Simulation summary

Within SOGGA, Ba3 O9 Ru2 Zn1 (P-3m1) is found to have a density of electronic states g(E) within roughly 0.4 eV on either side of the Fermi level of 0.587 states/eV per atom. A Ge-for-P substitution (site 2 of 4) in As1 Ga1 In2 P2 (Cm) (1 out of 12) was studied in r2SCAN meta-GGA, where its lattice parameter a equals 18.04 Å, its b lattice parameter equals 4.105 Å, its unit-cell edge length c equals 8.266 Å, its average distance from the dopant site to its 4 nearest neighbors equals 2.566 Å and its relative change in volume per atom equals 0.597 %.